Formula, Space group, Functional, Remark, Result
Ta4Co5As5, I-4, r²SCAN + SOC, "The undoped crystal's own electrons and holes change the coefficient by 10 μV/K or more up to 10¹⁹ per cm³ at 900 K, and the second set's often at heavier doping and lower temperature too. Those values, of which some even have their sign reversed, hang on the gap, and on giving electrons and holes the same relaxation time. r2SCAN usually makes a gap too narrow. HSE06 gives these bands a gap of 1.81 eV; The holes are so heavy that they may hop rather than move in bands, which the calculation assumes", undoped electrical conductivity over relaxation time at 900 K 0.0085 ×10¹⁸ per Ω m s
CaIn2P2, P6_3/mmc, r²SCAN + SOC, "The undoped crystal's own electrons and holes change the coefficient by 10 μV/K or more up to 10¹⁸ per cm³ at 900 K, and the second set's often at heavier doping and lower temperature too. Those values hang on the gap, and on giving electrons and holes the same relaxation time. r2SCAN usually makes a gap too narrow. HSE06 gives these bands a gap of 1.12 eV", undoped electrical conductivity over relaxation time at 600 K 0.0015 ×10¹⁸ per Ω m s; undoped electrical conductivity over relaxation time at 900 K 0.041 ×10¹⁸ per Ω m s
Ag2GaBO4, I-4, r²SCAN + SOC, "The undoped crystal's own electrons and holes change the coefficient by 10 μV/K or more up to 10¹⁸ per cm³ at 600 K and up to 10¹⁹ at 900 K, and the second set's often at heavier doping and lower temperature too. Those values, of which some even have their sign reversed, hang on the gap, and on giving electrons and holes the same relaxation time. r2SCAN usually makes a gap too narrow. HSE06 gives these bands a gap of 2.03 eV", undoped electrical conductivity over relaxation time at 600 K 0.0036 ×10¹⁸ per Ω m s; undoped electrical conductivity over relaxation time at 900 K 0.10 ×10¹⁸ per Ω m s
DyAsS, Pnma, r²SCAN + SOC, "The undoped crystal's own electrons and holes change the coefficient by 10 μV/K or more up to 10¹⁹ per cm³ at 300 K, up to 10¹⁹ at 600 K and up to 10²⁰ at 900 K, and the second set's often at heavier doping and lower temperature too. Those values, of which some even have their sign reversed, hang on the gap, and on giving electrons and holes the same relaxation time. r2SCAN usually makes a gap too narrow. In the DFT code and without spin-orbit coupling, HSE06 gives these bands a gap of 0.03 eV", intrinsic σ/τ along c at 300 K 1.7 ×10¹⁸ per Ω m s; intrinsic σ/τ along c at 600 K 6.5 ×10¹⁸ per Ω m s; intrinsic σ/τ along c at 900 K 12 ×10¹⁸ per Ω m s
SnP3, R-3m, HSE06 + SOC, -, undoped electrical conductivity over relaxation time along the a axis at 300 K 230 ×10¹⁸ per Ω m s; undoped electrical conductivity over relaxation time along the a axis at 600 K 230 ×10¹⁸ per Ω m s; undoped electrical conductivity over relaxation time along the a axis at 900 K 230 ×10¹⁸ per Ω m s; intrinsic σ/τ along c at 300 K 450 ×10¹⁸ per Ω m s; intrinsic σ/τ along c at 600 K 450 ×10¹⁸ per Ω m s; intrinsic σ/τ along c at 900 K 450 ×10¹⁸ per Ω m s
sodium trithiocarbonate (Na2CS3), C2/c, r²SCAN + SOC, -, "undoped electrical conductivity over relaxation time along the best-conducting direction at 900 K 0.0025 ×10¹⁸ per Ω m s; undoped electrical conductivity normalised by relaxation time τ (second principal axis, 900 K) 0.0018 ×10¹⁸ per Ω m s; undoped electrical conductivity over relaxation time along the third principal axis at 900 K 0.00050 ×10¹⁸ per Ω m s"
Al2SbP, P-4m2, HSE06 + SOC, -, undoped electrical conductivity over relaxation time along the a axis at 600 K 0.00013 ×10¹⁸ per Ω m s; undoped electrical conductivity over relaxation time along the a axis at 900 K 0.0079 ×10¹⁸ per Ω m s; intrinsic σ/τ along c at 600 K 0.00012 ×10¹⁸ per Ω m s; intrinsic σ/τ along c at 900 K 0.0072 ×10¹⁸ per Ω m s
chalcopyrite CuAlSe2, I-42d, r²SCAN + SOC, -, undoped electrical conductivity over relaxation time at 900 K 0.00066 ×10¹⁸ per Ω m s
Ba2CaGa2As4, C2/m, r²SCAN + SOC, "The undoped crystal's own electrons and holes change the coefficient by 10 μV/K or more up to 10¹⁸ per cm³ at 300 K, up to 10²⁰ at 600 K and up to 10²⁰ at 900 K, and the second set's often at heavier doping and lower temperature too. Those values, of which some even have their sign reversed, hang on the gap, and on giving electrons and holes the same relaxation time. r2SCAN usually makes a gap too narrow. HSE06 gives these bands a gap of 0.52 eV", "undoped electrical conductivity over relaxation time along the best-conducting direction at 300 K 0.10 ×10¹⁸ per Ω m s; undoped electrical conductivity over relaxation time along the best-conducting direction at 600 K 2.4 ×10¹⁸ per Ω m s; undoped electrical conductivity over relaxation time along the best-conducting direction at 900 K 9.1 ×10¹⁸ per Ω m s; undoped electrical conductivity normalised by relaxation time τ (second principal axis, 300 K) 0.046 ×10¹⁸ per Ω m s; undoped electrical conductivity normalised by relaxation time τ (second principal axis, 600 K) 0.93 ×10¹⁸ per Ω m s; undoped electrical conductivity normalised by relaxation time τ (second principal axis, 900 K) 2.9 ×10¹⁸ per Ω m s"
AlSiP, P3m1, HSE06 + SOC, -, undoped electrical conductivity over relaxation time along the a axis at 900 K 0.00056 ×10¹⁸ per Ω m s; intrinsic σ/τ along c at 900 K 0.00037 ×10¹⁸ per Ω m s
CeMg2Si2-type BaPd2As2, -, r²SCAN + SOC, "The undoped crystal's own electrons and holes change the coefficient by 10 μV/K or more up to 10²¹ per cm³ at 300 K, up to 10²¹ at 600 K and up to 10²¹ at 900 K, and the second set's often at heavier doping and lower temperature too. Those values, of which some even have their sign reversed, hang on the overlap, and on giving electrons and holes the same relaxation time. r2SCAN can close a real gap", undoped electrical conductivity over relaxation time at 300 K 360 ×10¹⁸ per Ω m s; undoped electrical conductivity over relaxation time at 600 K 360 ×10¹⁸ per Ω m s; undoped electrical conductivity over relaxation time at 900 K 360 ×10¹⁸ per Ω m s
Cd2OS, Cm, r²SCAN + SOC, "The undoped crystal's own electrons and holes change the coefficient by 10 μV/K or more up to 10¹⁸ per cm³ at 600 K and up to 10¹⁹ at 900 K, and the second set's often at heavier doping and lower temperature too. Those values, of which some even have their sign reversed, hang on the gap, and on giving electrons and holes the same relaxation time. r2SCAN usually makes a gap too narrow. HSE06 gives these bands a gap of 1.19 eV", undoped electrical conductivity over relaxation time at 300 K 5e-05 ×10¹⁸ per Ω m s; undoped electrical conductivity over relaxation time at 600 K 0.030 ×10¹⁸ per Ω m s; undoped electrical conductivity over relaxation time at 900 K 0.30 ×10¹⁸ per Ω m s